β-Si3N4(0001) with 6.0 NH2 and 6.0 NH per nm², C atom (in C5HF6O2, which has no bond to the surface; bonded to H and 2 C) of reacted hexafluoroacetylacetone (enol) (split into C5HF6O2 (with no bond to the surface) and H (on N)), coverage 0.67 per nm² | PBEsol ΔSCF on r²SCAN+rVV10 geometries (remark: its lab check passed, but had no case like this; other products may be lower) | core-level C 1s binding energy (from the vacuum level of the adsorbate-free surface, calibrated to one measured line): 288.29 eV